DFT results

- a-SiO2 with a surface fluorine concentration of 4.1 at./nm², etch step (*O)SiF3 + HF(g) + NH3(g) → *OH + NH3(g) + SiF4(g) (HF breaking the last Si-O back bond, with NH3 as the proton's relay; once the site has reacted with 2 HF), initial d(Si-F) = 1.56, 1.57, 1.57 Å and d(Si-O) = 1.60 Å at the reacting Si, 1.60 Å bond broken, cell area 1.45 nm²: rev-vdW-DF2//r2SCAN+rVV10 (remark: not checked against measurements; a proton is already shared or passed in the adsorbed state; one patch of a glass that a learned potential made; one site of one small amorphous model; the surface is metastable, as it has a lower form) simultaneous adsorption energy of both reactant molecules (below zero when bound) -1.45 eV